Relaxed structures from a DFT study of Co on Ta's site at the ⟨100⟩ edge dislocation in Ta (Im-3m)

They can include metastable forms and reference structures, such as a clean host or a free molecule. Learned potentials proposed many of the starting structures, and made any amorphous part.

The host after the guest has left (Ta408), relaxed in PBEsol with the first 198 atoms held:
408
Lattice="28.0768 0 0 0.112 27.8346 2.3206 0 0 9.2825" pbc="T T T"
Ta 26.24 0.953 2.319
Ta 1.74 1.215 2.318
Ta 12.309 1.242 2.318
Ta 5.327 1.472 2.318
Ta 8.729 1.502 2.318
Ta 17.715 3.101 2.318
Ta 21.093 3.052 2.319
Ta 24.468 3.122 2.318
Ta 14.313 3.249 2.318
Ta 27.883 3.274 2.318
Ta 3.347 3.497 2.319
Ta 10.697 3.538 2.317
Ta 7.019 3.828 2.317
Ta 16.106 5.436 2.319
Ta 19.435 5.353 2.319
Ta 22.764 5.365 2.319
Ta 26.097 5.458 2.318
Ta 1.37 5.593 2.318
Ta 12.763 5.572 2.317
Ta 4.778 5.749 2.321
Ta 9.258 5.774 2.313
Ta 17.836 7.697 2.318
Ta 21.106 7.659 2.319
Ta 24.381 7.711 2.319
Ta 14.589 7.81 2.318
Ta 27.636 7.831 2.318
Ta 2.739 8.019 2.319
Ta 11.427 8.005 2.315
Ta 5.71 8.284 2.317
Ta 8.484 8.375 2.315
Ta 0.963 10.323 2.319
Ta 4.005 10.595 2.318
Ta 10.188 10.617 2.316
Ta 7.082 10.804 2.316
Ta 2.404 12.882 2.318
Ta 5.515 13.109 2.318
Ta 8.672 13.114 2.316
Ta 3.933 15.4 2.317
Ta 7.101 15.495 2.317
Ta 5.497 17.825 2.317
Ta 3.844 20.124 2.318
Ta 7.118 20.176 2.318
Ta 5.461 22.47 2.318
Ta 3.756 24.713 2.319
Ta 7.131 24.783 2.318
Ta 1.984 26.882 2.318
Ta 5.442 27.041 2.318
Ta 8.841 27.06 2.318
Ta 28.016 1.079 4.639
Ta 3.553 1.359 4.638
Ta 10.469 1.425 4.638
Ta 7.043 1.525 4.638
Ta 19.401 3.06 4.639
Ta 22.783 3.075 4.639
Ta 16.023 3.164 4.639
Ta 26.164 3.188 4.639
Ta 1.551 3.376 4.639
Ta 12.562 3.352 4.638
Ta 5.207 3.688 4.639
Ta 8.789 3.801 4.638
Ta 21.1 5.344 4.639
Ta 17.769 5.387 4.64
Ta 24.431 5.407 4.639
Ta 14.436 5.5 4.639
Ta 27.765 5.52 4.638
Ta 11.097 5.629 4.637
Ta 3.053 5.663 4.64
Ta 6.778 5.936 4.645
Ta 16.206 7.748 4.639
Ta 19.47 7.666 4.639
Ta 22.744 7.674 4.64
Ta 26.014 7.767 4.639
Ta 1.161 7.909 4.639
Ta 12.992 7.902 4.637
Ta 4.266 8.111 4.638
Ta 9.918 8.076 4.635
Ta 7.119 8.6 4.637
Ta 27.495 10.216 4.64
Ta 2.487 10.444 4.639
Ta 11.692 10.442 4.636
Ta 5.509 10.768 4.638
Ta 8.679 10.779 4.637
Ta 3.943 13.016 4.638
Ta 7.096 13.143 4.637
Ta 2.367 15.309 4.639
Ta 5.514 15.464 4.637
Ta 8.687 15.472 4.638
Ta 3.894 17.779 4.637
Ta 7.109 17.841 4.638
Ta 5.48 20.161 4.638
Ta 3.793 22.427 4.64
Ta 7.124 22.491 4.639
Ta 2.06 24.647 4.64
Ta 5.441 24.76 4.639
Ta 8.823 24.775 4.639
Ta 0.208 26.756 4.639
Ta 3.726 26.98 4.638
Ta 10.546 27.007 4.639
Ta 7.143 27.07 4.639
Ta 26.24 0.953 6.96
Ta 1.74 1.215 6.959
Ta 12.309 1.242 6.959
Ta 5.327 1.472 6.959
Ta 8.729 1.501 6.959
Ta 17.715 3.101 6.96
Ta 21.093 3.052 6.96
Ta 24.468 3.122 6.959
Ta 14.313 3.249 6.96
Ta 27.883 3.274 6.959
Ta 3.347 3.497 6.96
Ta 10.697 3.538 6.958
Ta 7.019 3.828 6.959
Ta 16.106 5.436 6.96
Ta 19.435 5.353 6.96
Ta 22.764 5.365 6.96
Ta 26.097 5.458 6.959
Ta 1.37 5.593 6.959
Ta 12.763 5.572 6.958
Ta 4.778 5.749 6.962
Ta 9.258 5.774 6.954
Ta 17.836 7.697 6.96
Ta 21.106 7.659 6.961
Ta 24.381 7.711 6.96
Ta 14.589 7.81 6.959
Ta 27.636 7.831 6.959
Ta 2.739 8.019 6.96
Ta 11.427 8.005 6.956
Ta 5.71 8.284 6.958
Ta 8.484 8.375 6.956
Ta 0.963 10.323 6.96
Ta 4.005 10.595 6.959
Ta 10.188 10.617 6.957
Ta 7.082 10.804 6.958
Ta 2.404 12.882 6.959
Ta 5.515 13.109 6.959
Ta 8.672 13.114 6.957
Ta 3.933 15.4 6.958
Ta 7.101 15.495 6.958
Ta 5.497 17.825 6.958
Ta 3.844 20.124 6.959
Ta 7.118 20.176 6.959
Ta 5.461 22.47 6.96
Ta 3.756 24.713 6.96
Ta 7.131 24.783 6.959
Ta 1.984 26.882 6.959
Ta 5.442 27.041 6.959
Ta 8.841 27.06 6.96
Ta 28.016 1.079 9.28
Ta 3.553 1.359 9.279
Ta 10.469 1.425 9.279
Ta 7.043 1.525 9.279
Ta 19.401 3.06 9.28
Ta 22.783 3.075 9.28
Ta 16.023 3.164 9.28
Ta 26.164 3.188 9.28
Ta 1.551 3.376 9.28
Ta 12.562 3.352 9.279
Ta 5.206 3.688 9.28
Ta 8.789 3.801 9.279
Ta 21.1 5.343 9.28
Ta 17.769 5.387 9.281
Ta 24.431 5.407 9.279
Ta 14.436 5.5 9.28
Ta 27.765 5.52 9.279
Ta 11.097 5.629 9.277
Ta 3.053 5.663 9.281
Ta 6.778 5.936 9.285
Ta 16.206 7.748 9.28
Ta 19.47 7.666 9.28
Ta 22.744 7.674 9.281
Ta 26.014 7.767 9.28
Ta 1.161 7.909 9.28
Ta 12.992 7.902 9.277
Ta 4.266 8.111 9.279
Ta 9.918 8.076 9.276
Ta 7.119 8.6 9.277
Ta 27.495 10.216 9.28
Ta 2.487 10.444 9.28
Ta 11.692 10.442 9.277
Ta 5.509 10.768 9.279
Ta 8.679 10.779 9.277
Ta 3.943 13.016 9.279
Ta 7.096 13.143 9.278
Ta 2.367 15.309 9.279
Ta 5.514 15.464 9.278
Ta 8.687 15.472 9.279
Ta 3.894 17.779 9.278
Ta 7.109 17.841 9.278
Ta 5.48 20.161 9.279
Ta 3.793 22.427 9.28
Ta 7.125 22.491 9.279
Ta 2.06 24.647 9.28
Ta 5.441 24.76 9.28
Ta 8.823 24.775 9.28
Ta 0.208 26.756 9.28
Ta 3.726 26.98 9.279
Ta 10.546 27.007 9.279
Ta 7.143 27.07 9.279
Ta 19.384 0.776 2.318
Ta 22.783 0.794 2.319
Ta 15.95 0.914 2.319
Ta 19.503 10.005 2.319
Ta 22.727 10.009 2.32
Ta 16.316 10.117 2.317
Ta 25.921 10.127 2.32
Ta 13.211 10.316 2.317
Ta 21.122 12.339 2.32
Ta 17.958 12.429 2.319
Ta 24.291 12.434 2.32
Ta 14.852 12.637 2.318
Ta 27.404 12.64 2.319
Ta 11.787 12.89 2.317
Ta 19.552 14.721 2.321
Ta 22.709 14.724 2.319
Ta 16.438 14.945 2.32
Ta 25.821 14.952 2.319
Ta 0.821 15.194 2.318
Ta 13.374 15.198 2.319
Ta 10.266 15.406 2.318
Ta 21.142 17.03 2.32
Ta 18.037 17.219 2.32
Ta 24.22 17.237 2.318
Ta 15.014 17.52 2.32
Ta 27.262 17.511 2.318
Ta 2.304 17.708 2.317
Ta 11.908 17.718 2.319
Ta 8.721 17.829 2.318
Ta 19.743 19.463 2.321
Ta 22.516 19.545 2.319
Ta 16.799 19.83 2.322
Ta 25.486 19.814 2.318
Ta 0.589 20.004 2.319
Ta 13.636 20.025 2.319
Ta 10.388 20.137 2.318
Ta 18.968 22.062 2.324
Ta 23.44 22.083 2.317
Ta 26.853 22.241 2.319
Ta 15.463 22.263 2.32
Ta 2.128 22.377 2.319
Ta 12.118 22.399 2.318
Ta 8.789 22.482 2.318
Ta 21.202 24.01 2.319
Ta 17.528 24.299 2.319
Ta 24.873 24.335 2.318
Ta 0.341 24.56 2.319
Ta 13.912 24.586 2.318
Ta 10.51 24.734 2.319
Ta 19.495 26.335 2.319
Ta 22.896 26.363 2.319
Ta 15.915 26.593 2.319
Ta 26.483 26.619 2.319
Ta 12.273 26.921 2.318
Ta 17.679 0.828 4.639
Ta 21.082 0.765 4.639
Ta 24.498 0.855 4.64
Ta 14.161 1.059 4.639
Ta 17.902 10.046 4.639
Ta 21.115 9.994 4.641
Ta 24.33 10.055 4.641
Ta 14.75 10.207 4.638
Ta 19.536 12.364 4.64
Ta 22.71 12.37 4.641
Ta 16.395 12.52 4.639
Ta 25.857 12.525 4.639
Ta 0.867 12.76 4.639
Ta 13.315 12.759 4.638
Ta 10.246 13.027 4.637
Ta 21.128 14.691 4.641
Ta 17.978 14.809 4.641
Ta 24.282 14.816 4.639
Ta 14.91 15.077 4.639
Ta 27.358 15.074 4.639
Ta 11.829 15.316 4.639
Ta 19.546 17.056 4.641
Ta 22.717 17.064 4.64
Ta 16.533 17.394 4.641
Ta 25.738 17.389 4.638
Ta 0.73 17.618 4.638
Ta 13.475 17.628 4.64
Ta 10.322 17.789 4.639
Ta 21.109 19.231 4.641
Ta 23.959 19.723 4.64
Ta 18.309 19.758 4.642
Ta 15.233 19.934 4.642
Ta 27.063 19.925 4.639
Ta 2.21 20.068 4.639
Ta 12.019 20.086 4.639
Ta 8.754 20.169 4.638
Ta 21.431 21.897 4.641
Ta 17.13 22.206 4.641
Ta 25.17 22.172 4.638
Ta 0.459 22.315 4.64
Ta 13.788 22.335 4.639
Ta 10.456 22.448 4.638
Ta 19.435 24.036 4.642
Ta 23.014 24.142 4.638
Ta 15.663 24.482 4.64
Ta 26.671 24.458 4.639
Ta 12.202 24.67 4.639
Ta 21.182 26.311 4.64
Ta 17.754 26.411 4.64
Ta 24.67 26.474 4.639
Ta 14.063 26.776 4.639
Ta 19.384 0.776 6.96
Ta 22.783 0.794 6.96
Ta 15.95 0.914 6.96
Ta 19.503 10.005 6.96
Ta 22.727 10.009 6.962
Ta 16.316 10.117 6.959
Ta 25.921 10.127 6.961
Ta 13.211 10.316 6.958
Ta 21.123 12.339 6.961
Ta 17.957 12.429 6.96
Ta 24.291 12.435 6.961
Ta 14.851 12.637 6.959
Ta 27.404 12.64 6.96
Ta 11.786 12.891 6.958
Ta 19.552 14.721 6.962
Ta 22.709 14.725 6.96
Ta 16.438 14.945 6.961
Ta 25.821 14.951 6.96
Ta 0.821 15.193 6.959
Ta 13.373 15.198 6.96
Ta 10.266 15.406 6.959
Ta 21.142 17.031 6.961
Ta 18.037 17.219 6.961
Ta 24.222 17.237 6.96
Ta 15.013 17.52 6.961
Ta 27.262 17.511 6.959
Ta 2.303 17.708 6.958
Ta 11.908 17.718 6.96
Ta 8.721 17.829 6.959
Ta 19.743 19.465 6.962
Ta 22.518 19.546 6.961
Ta 16.799 19.83 6.963
Ta 25.486 19.815 6.96
Ta 0.589 20.004 6.96
Ta 13.636 20.024 6.96
Ta 10.389 20.138 6.959
Ta 18.965 22.064 6.966
Ta 23.443 22.084 6.958
Ta 26.853 22.241 6.96
Ta 15.461 22.262 6.961
Ta 2.127 22.377 6.96
Ta 12.118 22.399 6.959
Ta 8.789 22.482 6.959
Ta 21.206 24.007 6.96
Ta 17.526 24.298 6.961
Ta 24.874 24.335 6.959
Ta 0.34 24.56 6.96
Ta 13.912 24.586 6.96
Ta 10.51 24.733 6.96
Ta 19.495 26.334 6.96
Ta 22.898 26.363 6.96
Ta 15.915 26.593 6.96
Ta 26.483 26.618 6.96
Ta 12.274 26.921 6.959
Ta 17.678 0.829 9.281
Ta 21.082 0.766 9.281
Ta 24.498 0.855 9.281
Ta 14.161 1.058 9.281
Ta 17.902 10.046 9.28
Ta 21.115 9.994 9.282
Ta 24.33 10.055 9.282
Ta 14.75 10.207 9.279
Ta 19.536 12.364 9.281
Ta 22.71 12.37 9.282
Ta 16.395 12.52 9.28
Ta 25.857 12.525 9.281
Ta 0.867 12.76 9.28
Ta 13.315 12.759 9.28
Ta 10.246 13.027 9.278
Ta 21.128 14.691 9.281
Ta 17.978 14.809 9.282
Ta 24.282 14.816 9.281
Ta 14.91 15.077 9.28
Ta 27.358 15.074 9.281
Ta 11.829 15.316 9.28
Ta 19.545 17.056 9.281
Ta 22.716 17.064 9.28
Ta 16.533 17.394 9.282
Ta 25.738 17.389 9.28
Ta 0.73 17.618 9.28
Ta 13.475 17.628 9.281
Ta 10.322 17.789 9.281
Ta 21.109 19.232 9.282
Ta 23.959 19.723 9.281
Ta 18.309 19.758 9.284
Ta 15.233 19.934 9.282
Ta 27.063 19.925 9.281
Ta 2.21 20.068 9.28
Ta 12.019 20.086 9.28
Ta 8.754 20.169 9.28
Ta 21.432 21.897 9.274
Ta 17.129 22.206 9.283
Ta 25.17 22.172 9.281
Ta 0.459 22.315 9.281
Ta 13.788 22.335 9.281
Ta 10.456 22.448 9.279
Ta 19.435 24.036 9.279
Ta 23.014 24.143 9.282
Ta 15.662 24.483 9.281
Ta 26.671 24.458 9.28
Ta 12.202 24.67 9.28
Ta 21.182 26.311 9.28
Ta 17.754 26.411 9.281
Ta 24.67 26.474 9.281
Ta 14.063 26.776 9.28

The defect in the perfect supercell (CoTa251), relaxed in PBEsol with the first 46 atoms held:
252
Lattice="22.9729 0 0 11.4865 20.8855 0 0 0 9.2825" pbc="T T T"
Ta 11.487 2.321 0
Ta 11.487 6.962 0
Ta 6.564 9.283 0
Ta 9.846 9.283 0
Ta 13.127 9.283 0
Ta 18.05 11.603 0
Ta 21.332 11.603 0
Ta 24.614 11.603 0
Ta 22.973 13.924 0
Ta 22.973 18.565 0
Ta 11.487 0 2.321
Ta 11.487 4.641 2.321
Ta 9.846 6.962 2.321
Ta 13.127 6.962 2.321
Ta 8.205 9.283 2.321
Ta 11.487 9.283 2.321
Ta 14.768 9.283 2.321
Ta 19.691 11.603 2.321
Ta 22.973 11.603 2.321
Ta 26.255 11.603 2.321
Ta 21.332 13.924 2.321
Ta 24.614 13.924 2.321
Ta 22.973 16.244 2.321
Ta 11.487 2.321 4.641
Ta 11.487 6.962 4.641
Ta 6.564 9.283 4.641
Ta 9.846 9.283 4.641
Ta 13.127 9.283 4.641
Ta 18.05 11.603 4.641
Ta 21.332 11.603 4.641
Ta 24.614 11.603 4.641
Ta 22.973 13.924 4.641
Ta 22.973 18.565 4.641
Ta 11.487 0 6.962
Ta 11.487 4.641 6.962
Ta 9.846 6.962 6.962
Ta 13.127 6.962 6.962
Ta 8.205 9.283 6.962
Ta 11.487 9.283 6.962
Ta 14.768 9.283 6.962
Ta 19.691 11.603 6.962
Ta 22.973 11.603 6.962
Ta 26.255 11.603 6.962
Ta 21.332 13.924 6.962
Ta 24.614 13.924 6.962
Ta 22.973 16.244 6.962
Co 0.001 0.002 0.001
Ta 3.289 -0.001 0.001
Ta 6.568 0.001 0.001
Ta 9.843 0 0.001
Ta 13.131 0 0
Ta 19.685 0.001 0
Ta 1.597 2.258 -0.001
Ta 4.905 2.313 0.001
Ta 8.203 2.32 0.001
Ta 14.772 2.32 -0.001
Ta 18.068 2.314 -0.001
Ta 3.266 4.619 0
Ta 6.557 4.635 0
Ta 9.844 4.64 0.001
Ta 13.13 4.64 0
Ta 16.416 4.635 0
Ta 19.707 4.619 -0.001
Ta 4.918 6.955 -0.001
Ta 8.204 6.96 0
Ta 14.77 6.96 0.001
Ta 18.055 6.954 0
Ta 16.41 9.28 0
Ta 19.691 9.28 0
Ta 22.973 9.278 -0.001
Ta 26.256 9.28 -0.001
Ta 8.205 11.607 0.001
Ta 11.487 11.608 0.001
Ta 14.769 11.605 0
Ta 27.897 11.606 0
Ta 9.848 13.933 0.001
Ta 13.128 13.931 0.001
Ta 16.405 13.931 0
Ta 19.689 13.926 0
Ta 26.256 13.926 0
Ta 29.542 13.932 0.001
Ta 21.33 16.246 0
Ta 24.616 16.246 0
Ta 11.488 16.268 0.002
Ta 14.754 16.266 0.001
Ta 18.044 16.251 0
Ta 27.903 16.251 0
Ta 31.194 16.268 0
Ta 13.086 18.626 0.002
Ta 16.393 18.572 0.001
Ta 19.689 18.566 0.001
Ta 32.863 18.628 0.001
Ta 1.598 0.003 2.269
Ta 4.903 0.001 2.322
Ta 8.204 0.001 2.322
Ta 14.77 -0.001 2.321
Ta 18.072 -0.001 2.319
Ta 21.375 -0.002 2.271
Ta 3.262 2.308 2.315
Ta 6.553 2.316 2.32
Ta 9.844 2.321 2.322
Ta 13.13 2.321 2.321
Ta 16.42 2.313 2.318
Ta 19.711 2.307 2.314
Ta 22.971 2.325 2.33
Ta 4.914 4.634 2.319
Ta 8.199 4.639 2.322
Ta 14.775 4.638 2.321
Ta 18.06 4.633 2.319
Ta 21.336 4.628 2.312
Ta 24.609 4.628 2.312
Ta 6.561 6.959 2.32
Ta 16.413 6.958 2.32
Ta 19.694 6.955 2.32
Ta 22.973 6.952 2.32
Ta 26.252 6.956 2.319
Ta 18.05 9.281 2.32
Ta 21.333 9.28 2.319
Ta 24.614 9.279 2.318
Ta 27.896 9.282 2.32
Ta 6.564 11.605 2.321
Ta 9.846 11.606 2.319
Ta 13.128 11.607 2.32
Ta 16.41 11.604 2.321
Ta 8.209 13.931 2.321
Ta 11.487 13.933 2.322
Ta 14.766 13.931 2.32
Ta 18.047 13.927 2.319
Ta 27.899 13.927 2.32
Ta 19.685 16.247 2.321
Ta 26.261 16.248 2.321
Ta 9.851 16.257 2.313
Ta 13.125 16.258 2.314
Ta 16.401 16.253 2.319
Ta 29.546 16.252 2.319
Ta 11.489 18.561 2.333
Ta 14.749 18.579 2.316
Ta 18.04 18.571 2.32
Ta 21.33 18.564 2.322
Ta 24.616 18.564 2.321
Ta 27.906 18.571 2.318
Ta 31.198 18.577 2.315
Ta 0.001 0 4.641
Ta 3.254 0.002 4.64
Ta 6.553 0.001 4.643
Ta 9.844 0 4.641
Ta 13.13 0 4.641
Ta 16.421 -0.001 4.64
Ta 19.72 -0.002 4.642
Ta 1.632 2.307 4.641
Ta 4.909 2.313 4.643
Ta 8.197 2.319 4.642
Ta 14.776 2.318 4.641
Ta 18.064 2.312 4.64
Ta 21.34 2.306 4.641
Ta 3.272 4.633 4.641
Ta 6.555 4.636 4.641
Ta 9.844 4.64 4.642
Ta 13.13 4.64 4.641
Ta 16.418 4.635 4.641
Ta 19.701 4.632 4.641
Ta 22.971 4.653 4.639
Ta 4.92 6.957 4.641
Ta 8.201 6.959 4.641
Ta 14.772 6.959 4.641
Ta 18.054 6.956 4.642
Ta 21.332 6.964 4.641
Ta 24.614 6.964 4.64
Ta 16.41 9.282 4.641
Ta 19.691 9.281 4.641
Ta 22.974 9.282 4.641
Ta 26.255 9.282 4.641
Ta 8.206 11.605 4.642
Ta 11.486 11.604 4.642
Ta 14.769 11.604 4.641
Ta 27.897 11.604 4.642
Ta 9.846 13.923 4.643
Ta 13.129 13.922 4.642
Ta 16.406 13.93 4.641
Ta 19.687 13.927 4.641
Ta 26.259 13.927 4.641
Ta 29.54 13.929 4.642
Ta 11.49 16.233 4.643
Ta 21.33 16.246 4.642
Ta 24.616 16.246 4.641
Ta 14.759 16.254 4.642
Ta 18.042 16.251 4.641
Ta 27.905 16.25 4.641
Ta 31.189 16.253 4.642
Ta 13.121 18.581 4.643
Ta 16.396 18.574 4.642
Ta 19.684 18.567 4.642
Ta 26.263 18.567 4.641
Ta 29.552 18.573 4.64
Ta 32.829 18.579 4.643
Ta 22.971 2.326 6.95
Ta 1.6 0.003 7.012
Ta 4.902 0.001 6.963
Ta 8.204 0.001 6.961
Ta 14.769 0 6.96
Ta 18.071 -0.001 6.961
Ta 21.376 -0.001 7.013
Ta 3.262 2.309 6.968
Ta 6.554 2.315 6.965
Ta 9.844 2.321 6.961
Ta 13.13 2.321 6.961
Ta 16.42 2.315 6.962
Ta 19.712 2.307 6.967
Ta 4.914 4.634 6.964
Ta 8.199 4.638 6.962
Ta 14.774 4.639 6.961
Ta 18.059 4.633 6.964
Ta 21.336 4.628 6.969
Ta 24.61 4.629 6.969
Ta 6.561 6.959 6.963
Ta 16.413 6.958 6.963
Ta 19.694 6.955 6.962
Ta 22.974 6.953 6.961
Ta 26.252 6.955 6.962
Ta 18.051 9.28 6.962
Ta 21.332 9.279 6.963
Ta 24.614 9.28 6.963
Ta 27.896 9.281 6.962
Ta 6.564 11.605 6.963
Ta 9.846 11.607 6.965
Ta 13.127 11.606 6.964
Ta 16.41 11.604 6.962
Ta 8.208 13.931 6.963
Ta 11.488 13.934 6.963
Ta 14.766 13.93 6.963
Ta 18.046 13.928 6.963
Ta 27.9 13.927 6.963
Ta 19.685 16.248 6.962
Ta 26.261 16.247 6.961
Ta 9.852 16.258 6.971
Ta 13.124 16.258 6.971
Ta 16.401 16.253 6.964
Ta 29.547 16.253 6.964
Ta 11.489 18.562 6.954
Ta 14.749 18.579 6.969
Ta 18.04 18.572 6.964
Ta 21.33 18.565 6.961
Ta 24.616 18.564 6.96
Ta 27.907 18.57 6.962
Ta 31.198 18.578 6.968
Ta 16.406 0 9.281
Ta 21.375 2.26 9.281
Ta 22.973 4.618 9.281
Ta 21.332 6.955 9.281
Ta 24.613 6.954 9.281
Ta 26.257 18.566 9.281
Ta 29.555 18.573 9.281
